First-principles data

compound  symmetry  system  theory  remark  result  measured
wurtzite gallium(III) nitride  -  -1% [0001] uniaxial strain  AM05  -  theoretical energy band gap 2.04 eV  unstrained GaN (wurtzite, P63mc): band gap 3.45 eV (298 K)
cubic Laves phase LaNi2  -  (001) plane strained biaxially by -4.5%, remaining dimensions unchanged  PET-OMAD-S (machine-learned potential)  -  lowest q = 0 optical phonon frequency ν_opt (minus sign if imaginary) 114.1 cm^-1  -
tetragonal tin(II) fluoride  P4_12_12, No. 92  +2% (110) biaxial strain  PBEsol0  doubtful: it includes the strain energy of another functional's geometry  energy relative to the unstrained structure 5.003 meV per atom  -
rhombohedral La2NP  R-3m, No. 166  -  vdW-DF2  -  volume 24.5 Å^3/atom  -